DFT results

HSE06 gives CuLaSTe in P2_1/c, #14 a least vertical distance from the electrons' band to the next, near its edge, in HSE06, up to 5 eV of 1.23 eV and a greater of the two carriers' density-of-states masses in HSE06 of 0.516 mₑ. HSE06 predicts that Zn2Sn2AsP3 in C2 has a least vertical distance from the electrons' band to the next, near its edge, in HSE06, up to 5 eV of 0.42 eV. HSE06 predicts that K2P2S6Sn in P-3, #147 has a least vertical distance from the electrons' band to the next, near its edge, in HSE06, up to 5 eV of 1.82 eV and a mean mass of the heavier carrier in HSE06 of 1.795 mₑ. HSE06 gives α-AgGaO2 in R-3m a least vertical distance from the electrons' band to the next, near its edge, in HSE06, up to 5 eV of 4.62 eV. HSE06 gives double perovskite Ba2InNbO6 (carriers: electrons) a least vertical distance from the electrons' band to the next, near its edge, in HSE06, up to 5 eV of 0.00 eV. HSE06 predicts that Ag4Ge2HgS7 in Cc, #9 has a least vertical distance from the electrons' band to the next, near its edge, in HSE06, up to 5 eV of 1.09 eV. HSE06 predicts that AsIn3Se6 in P-1, #2 has a least vertical distance from the electrons' band to the next, near its edge, in HSE06, up to 5 eV of 0.03 eV. HSE06 predicts that β-NaFeO2-type GeN2Zn has a least vertical distance from the electrons' band to the next, near its edge, in HSE06, up to 5 eV of 2.48 eV. HSE06 predicts that KPZn in P6_3/mmc, #194 has a least vertical distance from the electrons' band to the next, near its edge, in HSE06, up to 5 eV of 0.84 eV.